## In4AlN5 (space group Cm), (010) surface, 6.9 Å film
r2SCAN+D3(BJ) results
VBM depth below vacuum: 5.36 eV

## AlIn2As2Sb (space group I-4m2)
GGA-PBEsol results
polycrystalline shear modulus in the Voigt-Reuss-Hill approximation: 26.11 GPa
VRH Young's modulus: 67.60 GPa
elastic tensor component C11: 96.43 GPa
elastic tensor component C12: 27.92 GPa
elastic tensor component C13: 42.73 GPa
elastic tensor component C33: 74.06 GPa

## InPd3 (space group Pm-3m), bismuth-for-palladium substitution, 1 in 24
TM results
remark: doubtful: it includes the strain energy of another functional's geometry
substitution energy E_sub: -0.32 eV

## TiCu2Te3 (space group P2_1/m), two-dimensional structure, 2 layers
TASK results
E_vac − E_CBM: 4.18 eV

## AlGa5N6 (space group Pm), neutral nitrogen monovacancy (site 6 of 6), 24-atom cell, from the pure elements
MACE-MPA-0 (machine-learned potential) results
ΔEf: 3.34 eV

## V2In (space group I4/mmm), (110) surface, 8.9 Å film
DFT-LDA results
remark: doubtful: it includes the strain energy of another functional's geometry
surface energy γ: 2.09 J/m²

## Ni2Sr2As2N (010) (space group C2/m), 4.0 Å film
GGA-PBEsol results
electronic density of states near the Fermi level (within about 0.2 eV): 0.594 states/eV per atom

## Zn2Ag2Ca3P4 (space group P-3m1), neutral zinc monovacancy, 33-atom cell, from the pure elements
GGA-PBEsol results
ΔEf: 1.35 eV

## beta1-AlCu3, vanadium-for-aluminum substitution, 1 in 8
r²SCAN results
electronic density of states near the Fermi level (within about 0.4 eV): 0.325 states/eV per atom
electron spin polarization in an energy window around EF: 16.12 %
highest spin moment of any atom: 2.269 μB

## BeNaAs (space group P6_3/mmc), zinc-for-sodium substitution, 1 in 8
HSE results
calculated largest spacing between adjacent energy levels near the Fermi level: 0.313 eV
calculated HOMO-LUMO energy gap ΔEHL: 0.000 eV

## Sr2PtH6 (space group Cmce), (110) surface, 5.1 Å film
HSE results
calculated Eg: 3.43 eV

## InAg2Mg8 (space group Imm2)
GGA-PBEsol results
B0: 47 GPa

## FeCo5 (space group P-62m), Ru substituting for Fe, 1 in 6
PET-OMat-S (machine-learned potential) results
substitution energy E_sub: 0.41 eV

## Ir6Nb7 (space group R-3m)
PET-OMAD-S (machine-learned potential) results
B0: 246 GPa

## ZrHfAsP (space group P6_3mc), antimony-for-phosphorus substitution, 1 in 8
mTASK results
electronic density of states near the Fermi level (within about 0.4 eV): 0.256 states/eV per atom

## InGa5N5Sb (space group P3m1), P substituting for N (site 3 of 5), 1 in 15
DFT-LDA results
remark: doubtful: it includes the strain energy of another functional's geometry
substitution energy E_sub: 1.33 eV